Calculated properties

Crystal  Symmetry  Case  Functional  Remark  Result
BTO  Amm2, No. 38  Cl at the O position (Cl(O)), site 4e at 0.5 0.24 0.27  DFT-HSE06  further charges may be stable; By its imaginary polar vibration the perfect crystal would distort at 0 K, and these numbers are for the undistorted form  free-to-bound emission linewidth at 300 K (hole capture in charge state 0) 0.68 eV
HP3-silicon disulfide  -  Co at the Si position (Co(Si))  r²SCAN with HSE06 band edges  -  free-to-bound emission linewidth at 300 K (hole capture in charge state -2) 0.33 eV
LaBi₃Se₆  P2₁/m, No. 11  Bi on the Se site (Bi(Se)), site 2e at 0.57 0.25 0.4  r²SCAN+rVV10 with HSE06 band edges  further charges may be stable  spectral width of the emission at T = 300 K (e⁻ capture, initial q = 0) 0.27 eV
PtN₂S₂  C2/m, No. 12  Si at the N position (Si(N))  r²SCAN+rVV10 with HSE06 band edges  -  free-to-bound emission linewidth at 300 K (hole capture in charge state -1) 0.34 eV
neodymium hydroxysulfate  P2₁/c, No. 14  H vacancy (V(H))  r²SCAN with HSE06 band edges  -  spectral width of the emission at T = 300 K (e⁻ capture, initial q = 0) 0.79 eV
3R-silver gallium oxide  -  O vacancy (V(O))  DFT-HSE06  further charges may be stable  spectral width of the emission at T = 300 K (e⁻ capture, initial q = +2) 0.36 eV
InAl₃As₄  P4̄3m, No. 215  Al vacancy (V(Al))  DFT-HSE06  -  spectral width of the emission at T = 300 K (e⁻ capture, initial q = -1) 0.23 eV
strontium metasilicate  Pm3̄m, No. 221  Sr vacancy (V(Sr))  r²SCAN with HSE06 band edges  -  spectral width of the emission at T = 300 K (e⁻ capture, initial q = -1) 0.73 eV
ZrSi₂O₆  C2/c, No. 15  Al at the Zr position (Al(Zr))  r²SCAN with HSE06 band edges  -  spectral width of the emission at T = 300 K (e⁻ capture, initial q = 0) 0.86 eV
Rb3Pr3P4S16  P-1  Mg on Pr's site, site 2i at 0.25 0.47 1.0  r²SCAN+rVV10 with HSE06 band edges  further charges may be stable  spectral width of the emission at T = 300 K (e⁻ capture, initial q = 0) 0.49 eV
2H-MoSe2  P63/mmc  interstitial H  r²SCAN+rVV10 with HSE06 band edges  The perfect crystal gains by a distortion that a defect or a carrier set off in another calculation, so it is probably unstable at 0 K, and these numbers are for the undistorted form  free-to-bound emission linewidth at 300 K (hole capture in charge state 0) 0.21 eV
scheelite-type CaZnF₄  -  F vacancy (V(F))  r²SCAN with HSE06 band edges  -  free-to-bound emission linewidth at 300 K (hole capture in charge state -1) 0.91 eV
Sr₂ScTaO₆  P2₁/c, No. 14  vanadium at the Sc position  r²SCAN with HSE06 band edges  -  spectral width of the emission at T = 300 K (e⁻ capture, initial q = +2) 0.63 eV
rhombohedral LAO  -  O vacancy (V(O))  DD-RSH-CAM  further charges may be stable  free-to-bound emission linewidth at 300 K (hole capture in charge state +1) 0.71 eV
Ca₂Sb₂S₅  P2₁/c, No. 14  Sb on the Ca site (Sb(Ca)), site 4e at 0.11 0.22 0.31  r²SCAN+rVV10 with HSE06 band edges  -  free-to-bound emission linewidth at 300 K (hole capture in charge state 0) 0.40 eV
Mg₄ZnO₅  C2/m, No. 12  interstitial O (Oᵢ)  r²SCAN with HSE06 band edges  further charges may be stable  free-to-bound emission linewidth at 300 K (hole capture in charge state -2) 0.84 eV